r2SCAN on HSE06 geometries gives a complex of the Cu interstitial and Ba replacing Hf in baddeleyite-type hafnium(IV) oxide (charge 0, spin 1/2, about C1 symmetry, nucleus: Cu with 4 O at 1.90 to 1.93 Å and 2 Hf at 2.55 to 2.56 Å, part of the defect and with the most spin) (remark: transition-metal guests' couplings missed their lab check; much of the isotropic part may be the PAW potential's error; the orbital term is left out, and may be large) a ⁶³Cu isotropic hyperfine constant of -356 MHz. r2SCAN+rVV10 on rev-vdW-DF2 geometries gives an ordered monolayer of the sulfonic acid C10H5F17O3S (R-SO3H → RSO3* + H*, R = 1H,1H,2H,2H-perfluorodecyl, H* on a surface anion) on unfunctionalized AlN(10-10) (remark: not checked against measurements; a small difference, which magnifies errors) an energy change per molecule added on taking the packing density from 2.16 to 2.59 per nm² (negative if energy is released) of -5.9 eV and an energy change per molecule added on taking the packing density from 2.59 to 3.24 per nm² (negative if energy is released) of -6.3 eV. r2SCAN+rVV10//rev-vdW-DF2 gives the reaction Hf(MeCp)2(CH3)* → Hf(MeCp)(CH3)* + (MeCp)* on Si-terminated HfSi(210) (axes b < c < a) (remark: this method puts whole depositions too far uphill) a ΔE_rxn (species adsorbed separately) of -0.41 eV. DFT (PBEsol) predicts that (In, Gd)-codoped w-AlN with In on 8.33% and Gd on 8.33% of cation sites (σ = 0, monodomain, single SQS configuration, Al40In4Gd4N48) (remark: not checked against measurements) has a second-order elastic constant C11 of 316 GPa, a second-order elastic constant C12 of 132 GPa, a second-order elastic constant C13 of 109 GPa, a second-order elastic constant C33 of 305 GPa and a second-order elastic constant C44 of 88 GPa.